{"formula": "isolated slab with 8 metal-atom layers built from bulk P42/nmc HfO2 in the (100) orientation", "case": "indexed in a 3.6 × 3.6 × 5.2 Å basis, double-sided H2O adsorption, 3 per side per 37 Å² cell", "xc": "PBEsol on r²SCAN+rVV10 geometries", "remark": "the same calculation in r2SCAN+rVV10 missed its lab check; it may have no barrier to the lower form; only metastable", "specific surface energy (mean of both faces, relative to the crystal and free H2O at 0 K) [J m⁻²]": -0.32}
{"formula": "freestanding ZrO2 membrane with (100) faces and 6 cation layers, derived from the polar oIII polymorph (Pca2_1)", "case": "polar axis along c, under +1.5% biaxial strain, clean surfaces", "xc": "one-shot HSE06 on r²SCAN+rVV10 orbitals and geometries", "remark": "not checked against measurements; it may have no barrier to the lower form; only metastable", "specific surface energy (mean of both faces, relative to the equally strained crystal) [J m⁻²]": 1.37, "excess energy over the strain-free bulk monoclinic polymorph (P21/c) [meV per cation]": 463.2}
{"formula": "unsupported 6-cation-layer Hf0.5Zr0.5O2 (001) slab cleaved from the monoclinic P21/c phase", "case": "cations ordered in alternating Hf and Zr planes, 1 H2O per surface, in-plane cell area 27 Å²", "xc": "r²SCAN+rVV10", "remark": "this method missed its lab check", "specific surface energy (mean of both faces, relative to the crystal and free H2O at 0 K) [J m⁻²]": 0.58, "[E(slab + n H2O) − E(bare slab) − n E(H2O)]/n [eV]": -2.227}